DFT results

At the GGA-PBE level, Y₂GeSiO₇ (Cm) shows a softest optical mode frequency at q = 0 (negative if unstable) of 92.13 1/cm. According to PET-MAD-S 1.6 (machine-learned potential), GaHfN2F (P-6m2) has a softest optical mode frequency at q = 0 (negative if unstable) of 121.8 1/cm. According to PET-OMat-S (machine-learned potential), Ti₄ZnGaC₂ (P6̄m2) has a softest optical mode frequency at q = 0 (negative if unstable) of 76.90 1/cm. At the SCAN level, CaAl₂ZrO₆ (P4/mmm) shows a softest optical mode frequency at q = 0 (negative if unstable) of -240.7 1/cm.